{"compound": "indium gold antimonide InAuSb2", "space_group": "No. 156", "system": "(11-20)-oriented surface, 8.6-Å-thick slab", "method": "GGA-PBE", "remark": "doubtful: it includes the strain energy of another functional's geometry", "surface energy [J/m2]": 0.11}
{"compound": "L1₁-ordered PtCu", "system": "(10-10)-oriented surface, 3.9-Å-thick slab", "method": "GGA-PBE", "mean nearest-neighbour (NN) spacing [Å]": 2.557, "slab thickness d between the centres of the outermost atoms [Å]": 2.538, "shortest interatomic distance [Å]": 2.537}
{"compound": "Sc-Ru compound ScRu", "system": "thin film exposing the (110) face, ~9 Å thick, outermost Sc replaced by Ti", "method": "r²SCAN", "E_vac − E_F [eV]": 4.37}
{"compound": "MgZn4O5", "space_group": "C2/m", "method": "GGA-PBEsol", "V/N [Å^3/atom]": 9.6}
{"compound": "GeSiO4", "space_group": "No. 65", "system": "nitrogen on the oxygen site (next to 2 Ge and 1 Si), on 1 of 16 sublattice sites", "method": "GGA-PBEsol", "total spin moment m_s of the cell [μ_B]": 1, "maximum local spin moment [μ_B]": 0.530}
{"compound": "Pb3Sn2Se3S2", "space_group": "No. 8", "method": "PET-OMat-S (machine-learned potential)", "incompressibility [GPa]": 36}
{"compound": "BiSb3", "space_group": "R3m", "system": "(11-20) surface, 6.6 Å film", "method": "GGA-PBEsol", "surface energy [J/m2]": 0.50}
{"compound": "wurtzite aluminium nitride", "system": "(10-10)-oriented surface, 13.5-Å-thick slab", "method": "GGA-PBE", "EA [eV]": 2.89, "experiment": "AlN (P63mc): electron affinity = 1.9 eV"}
{"compound": "hexagonal trisodium bismuthide", "space_group": "No. 194", "system": "(0001)-oriented surface, 4.8-Å-thick slab", "method": "GGA-PBEsol", "ionization potential (IP) [eV]": 2.78}
{"compound": "Sr-Cu-Ga compound SrCu2Ga", "space_group": "No. 166", "system": "(11-20)-oriented surface, 8.4-Å-thick slab", "method": "GGA-PBEsol", "E_vac − E_F [eV]": 3.61}
{"compound": "hafnium titanium carbide Hf4TiC5", "space_group": "No. 166", "system": "neutral missing titanium atom, 40-atom cell, chemical potentials of the pure elements", "method": "GGA-PBEsol", "defect formation energy [eV]": 9.37}
{"compound": "PdCd3", "space_group": "Pm-3m", "system": "neutral Cd vacancy, 32-atom cell, Pd-rich", "method": "PET-OMat-S (machine-learned potential)", "defect formation energy [eV]": 0.30}
{"compound": "α-CsCl", "space_group": "Pm-3m", "method": "PET-OMAD-S (machine-learned potential)", "incompressibility [GPa]": 18, "experiment": "bulk modulus = 18.22 GPa (CsCl type, single crystal, 286 K, adiabatic, ultrasonic pulse)"}
{"compound": "lead cadmium telluride PbCdTe2", "space_group": "No. 166", "method": "MACE-MPA-0 (machine-learned potential)", "Hill-averaged shear modulus G_H [GPa]": 16.04, "aggregate Young's modulus Y (VRH) [GPa]": 42.69, "elastic stiffness constant C11 [GPa]": 62.20, "elastic stiffness constant C12 [GPa]": 34.01, "elastic stiffness constant C13 [GPa]": 30.85, "elastic stiffness constant C33 [GPa]": 62.29}
{"compound": "magnesium platinum silicide Mg2PtSi", "space_group": "No. 194", "system": "iron on the platinum site, on 1 of 8 sublattice sites", "method": "LDA", "D(E) averaged from about 0.4 eV below to about 0.4 eV above E_F [states/eV per atom]": 0.209}
{"compound": "tungsten molybdenum sulfide WMoS4", "space_group": "No. 8", "system": "atomically thin sheet, 1-layer slab", "method": "PBE+D3(BJ)", "mean nearest-neighbour (NN) spacing [Å]": 2.405, "geometric thickness (center to center of the outermost atoms) [Å]": 3.154, "lattice parameter a [Å]": 3.156, "b lattice parameter [Å]": 10.93}
{"compound": "NbS2Br2", "space_group": "No. 2", "system": "atomically thin sheet, 2-layer slab", "method": "r²SCAN+D3(BJ)", "EA [eV]": 3.99}
{"compound": "ZnGeSb2", "space_group": "No. 115", "method": "rev-vdW-DF2", "calculated bandgap [eV]": 0.00}
{"compound": "c-boron monophosphide", "system": "neutral interstitial lithium, 54-atom simulation cell", "method": "PBE+D3(BJ)", "calculated largest eigenvalue gap in the neighborhood of the Fermi level [eV]": 1.216, "calculated HOMO-LUMO gap [eV]": 0.000, "experiment": "undoped BP (F-43m): band gap = 2.0 eV (298 K)"}
{"compound": "tungsten molybdenum selenide WMoSe4", "space_group": "No. 59", "system": "atomically thin sheet, 3-layer slab", "method": "r²SCAN+rVV10", "ionization potential (IP) [eV]": 5.14}
{"compound": "molybdenum carbide Mo6C5", "space_group": "No. 12", "system": "(110)-oriented surface, 4.4-Å-thick slab", "method": "LDA", "E_vac − E_F [eV]": 3.97}
{"compound": "hafnium tantalum oxide HfTa2O6", "space_group": "No. 164", "system": "(11-20)-oriented surface, 5.4-Å-thick slab", "method": "GGA-PBEsol", "mean nearest-neighbour (NN) spacing [Å]": 2.012, "slab thickness d between the centres of the outermost atoms [Å]": 4.597, "shortest interatomic distance [Å]": 1.942}
{"compound": "indium copper oxide InCu7O4", "space_group": "No. 12", "system": "neutral missing oxygen atom (3-fold site), 24-atom simulation cell", "method": "r²SCAN", "average outward displacement of the defect's nearest neighbors [Å]": -0.237, "greatest distance moved by any host atom [Å]": 0.545}
{"compound": "gallium monosulfide", "space_group": "No. 187", "system": "atomically thin sheet, 4-layer slab", "method": "SevenNet-0+D3(BJ) (machine-learned potential)", "cleavage energy [J/m2]": 0.30}
{"compound": "Hf3S5Te", "space_group": "No. 8", "system": "atomically thin sheet, 1-layer slab", "method": "PBE+D3(BJ)", "E_vac − E_F [eV]": 4.93}
{"compound": "Bi2Te3-type indium sesquitelluride", "method": "PBE+D3(BJ)", "lattice parameter a [Å]": 4.285, "unit-cell edge length c [Å]": 28.27, "calculated density [g cm⁻³]": 6.784, "mean nearest-neighbour (NN) spacing [Å]": 2.951, "average layer-to-layer distance [Å]": 9.425, "experiment": "a = 4.27, c = 29.65 Å (tetradymite type, high-pressure phase); In2Te3 (F-43m): density = 5.8 g/cm³"}
{"compound": "B2 TiOs", "method": "r²SCAN", "D(E) averaged from about 0.4 eV below to about 0.4 eV above E_F [states/eV per atom]": 0.184}
{"compound": "hafnium zirconium nitride Hf4ZrN5", "space_group": "No. 166", "system": "neutral interstitial carbon, 30-atom simulation cell", "method": "GGA-PBEsol", "greatest distance moved by any host atom [Å]": 1.310}
{"compound": "niobium sulfide Nb3S4", "space_group": "No. 176", "method": "GGA-PBEsol", "D(E) averaged from about 0.4 eV below to about 0.4 eV above E_F [states/eV per atom]": 0.403}
{"compound": "tungsten digermanide", "space_group": "No. 139", "system": "(100)-oriented surface, 5.0-Å-thick slab", "method": "optB86b-vdW", "E_vac − E_F [eV]": 4.85}
{"compound": "BaSr3O2I4", "space_group": "No. 8", "method": "PBE+D3", "remark": "doubtful: it includes the strain energy of another functional's geometry", "ΔE_mix vs. Ibam Sr2OI2 and Ibam Ba2OI2 [meV atom⁻¹]": 2.705}
{"compound": "GeSiCSn", "space_group": "No. 160", "system": "(11-20)-oriented surface, 7.4-Å-thick slab", "method": "GGA-PBEsol", "EA [eV]": 4.42}